First-principles data

* Ga2Al6SiN7 (space group Pm), far pair: MACE-MPA-0 (machine-learned potential) pair binding energy (negative = bound) -0.227 eV
* ordered In0.5Ga0.5Se (space group Cm, #8), sheet, layer count 2: PBE+D3(BJ) theoretical E_gap 1.2 eV